Simulation summary

H2O adsorbed on a full inhibitor layer of bis(dimethylamino)dimethylsilane (bound by SiMe2(NMe2)2 + H* → SiC4H12N* + C2H7N; 2.0 per nm²) on a-MoO3 surface (4.1 OH nm⁻²) representing the native oxide of molybdenum (surface cell area 1.46 nm²) was studied in r2SCAN+rVV10 (remark: one patch of a glass that a learned potential made), where its difference in cell dipole moment, after minus before adsorption (positive if its positive end points outward) equals 0.06 e Å, its ΔZPE for adsorption equals 0.12 eV and its harmonic ΔS of adsorption at 250 °C and 1 bar equals -153 J/(mol K).
Within r2SCAN+rVV10, H2 adsorbed on amorphous Al2O3 with adsorbed O-Co(C5H5)* (OH density 7.2 per nm²) from the reaction of cobaltocene (CoCp2) with O-H* that releases cyclopentadiene (surface cell area 1.11 nm²) (remark: includes a rearrangement of the surface; one patch of a glass that a learned potential made; the precursor's own reaction is doubtful; the slab has a lower form) is found to have a difference in cell dipole moment, after minus before adsorption (positive if its positive end points outward) of 0.37 e Å, a ΔZPE for adsorption of 0.17 eV and a harmonic ΔS of adsorption at 250 °C and 1 bar of -125 J/(mol K).
Within r2SCAN+rVV10, H2 adsorbed on Ru(cymene)(chd)-dosed a-SiO2, 4.1 OH/nm², i.e. O-H* + Ru(cymene)(chd) → O-Ru(cymene)(chd·H)* (surface cell area 1.45 nm²) (remark: one patch of a glass that a learned potential made; the precursor's own reaction is doubtful; the slab has a lower form) is found to have a difference in cell dipole moment, after minus before adsorption (positive if its positive end points outward) of 0.06 e Å, a ΔZPE for adsorption of 0.04 eV and a harmonic ΔS of adsorption at 250 °C and 1 bar of -59 J/(mol K).
Within r2SCAN+rVV10, RuO4 adsorbed on Ge(100)-(2×1) with two H per dimer, one on each dimer atom (surface cell area 1.28 nm²) (remark: an electron probably moves on adsorption) is found to have a difference in cell dipole moment, after minus before adsorption (positive if its positive end points outward) of -0.36 e Å, a ΔZPE for adsorption of -0.01 eV and a harmonic ΔS of adsorption at 250 °C and 1 bar of -138 J/(mol K).
Tris(acetylacetonato)iridium adsorbed on bare Ru(0001) surface (surface cell area 1.57 nm²) was studied in r2SCAN+rVV10 (remark: crowded by its periodic images; the adsorbed molecule has a nearly broken bond), where its difference in cell dipole moment, after minus before adsorption (positive if its positive end points outward) equals 1.48 e Å, its work-function shift on adsorption equals -1.74 eV, its ΔZPE for adsorption equals -0.21 eV and its harmonic ΔS of adsorption at 250 °C and 1 bar equals -288 J/(mol K).
Within r2SCAN+rVV10, tris(acetylacetonato)ruthenium adsorbed on hydroxylated m-ZrO2(-111) with 4.5 bridging OH/nm² (surface cell area 1.33 nm²) (remark: a lower, reacted state exists) is found to have a difference in cell dipole moment, after minus before adsorption (positive if its positive end points outward) of 0.34 e Å, a ΔZPE for adsorption of 0.04 eV and a harmonic ΔS of adsorption at 250 °C and 1 bar of -245 J/(mol K).
Within r2SCAN+rVV10, (1,3-cyclohexadiene)(p-cymene)ruthenium adsorbed on bare Mo(110) surface (surface cell area 1.12 nm²) (remark: crowded by its periodic images; the adsorbed molecule has a nearly broken bond) is found to have a difference in cell dipole moment, after minus before adsorption (positive if its positive end points outward) of 0.89 e Å, a work-function shift on adsorption of -1.49 eV, a ΔZPE for adsorption of -0.23 eV and a harmonic ΔS of adsorption at 250 °C and 1 bar of -237 J/(mol K).
Within r2SCAN+rVV10, H2 adsorbed on a full inhibitor layer of aniline (bound by aniline → C6H6N* + ½ H2; 2.7 per nm²) on bare W(110) surface (surface cell area 1.48 nm²) is found to have a difference in cell dipole moment, after minus before adsorption (positive if its positive end points outward) of -0.01 e Å, a work-function shift on adsorption of 0.02 eV, a ΔZPE for adsorption of 0.05 eV and a harmonic ΔS of adsorption at 250 °C and 1 bar of -68 J/(mol K).
Bis(ethylcyclopentadienyl)ruthenium adsorbed on hydroxylated monoclinic HfO2(-111), with 2.3 terminal OH and 2.3 bridging OH per nm² (1.31 nm² cell) was studied in r2SCAN+rVV10, where its difference in cell dipole moment, after minus before adsorption (positive if its positive end points outward) equals 0.36 e Å, its ΔZPE for adsorption equals 0.02 eV and its harmonic ΔS of adsorption at 250 °C and 1 bar equals -189 J/(mol K).
GeCl4 adsorbed on H/Si(110) (1 H on each first-layer Si) (surface cell area 1.25 nm²) was studied in r2SCAN+rVV10, where its difference in cell dipole moment, after minus before adsorption (positive if its positive end points outward) equals 0.01 e Å, its ΔZPE for adsorption equals 0.01 eV and its harmonic ΔS of adsorption at 250 °C and 1 bar equals -149 J/(mol K).
H2 adsorbed on a full inhibitor layer of pyrrole (bound by pyrrole → C4H4N* + ½ H2; 3.9 per nm²) on clean TiN (100) facet (surface cell area 1.78 nm²) was studied in r2SCAN+rVV10 (remark: includes a rearrangement of the surface), where its difference in cell dipole moment, after minus before adsorption (positive if its positive end points outward) equals -0.02 e Å, its work-function shift on adsorption equals 0.02 eV, its ΔZPE for adsorption equals 0.15 eV and its harmonic ΔS of adsorption at 250 °C and 1 bar equals -116 J/(mol K).
Within r2SCAN+rVV10, bis(1-dimethylamino-2-propoxo)nickel adsorbed on a-Si3N4 with an areal density of 4.3 per nm² for NH2 and 4.3 per nm² for NH (surface cell area 2.33 nm²) (remark: a lower, reacted state exists; one patch of a glass that a learned potential made; the slab has a lower form) is found to have a difference in cell dipole moment, after minus before adsorption (positive if its positive end points outward) of 0.28 e Å, a ΔZPE for adsorption of 0.05 eV and a harmonic ΔS of adsorption at 250 °C and 1 bar of -206 J/(mol K).
Within r2SCAN+rVV10, (cyclopentadienyl)tris(dimethylamido)hafnium adsorbed on 4H-SiC(0001) with 1 ML of H (one atop each surface Si) (surface cell area 0.98 nm²) (remark: on the hexagonally stacked one of this polytype's two terraces) is found to have a difference in cell dipole moment, after minus before adsorption (positive if its positive end points outward) of 0.05 e Å, a ΔZPE for adsorption of 0.02 eV and a harmonic ΔS of adsorption at 250 °C and 1 bar of -206 J/(mol K).
RuO4 adsorbed on a-InGaZnO4 with a surface OH coverage of 6.9 per nm² (surface cell area 1.16 nm²) was studied in r2SCAN+rVV10 (remark: one patch of a glass that a learned potential made; the slab has a lower form), where its difference in cell dipole moment, after minus before adsorption (positive if its positive end points outward) equals -0.02 e Å, its ΔZPE for adsorption equals 0.05 eV and its harmonic ΔS of adsorption at 250 °C and 1 bar equals -170 J/(mol K).
Bis(cyclopentadienyl)ruthenium adsorbed on H-covered Si0.5Ge0.5(100)-(2×1) in which both atoms of every dimer carry one H each (surface cell area 1.22 nm²) was studied in r2SCAN+rVV10 (remark: one random arrangement of the alloy), where its difference in cell dipole moment, after minus before adsorption (positive if its positive end points outward) equals 0.18 e Å, its ΔZPE for adsorption equals 0.01 eV and its harmonic ΔS of adsorption at 250 °C and 1 bar equals -158 J/(mol K).
Within r2SCAN+rVV10, HfCl4 adsorbed on Cu(100), with half a layer of Cl in fourfold hollows (c(2×2)) (1.01 nm² cell) is found to have a difference in cell dipole moment, after minus before adsorption (positive if its positive end points outward) of -0.08 e Å, a work-function shift on adsorption of 0.15 eV, a ΔZPE for adsorption of 0.01 eV and a harmonic ΔS of adsorption at 250 °C and 1 bar of -157 J/(mol K).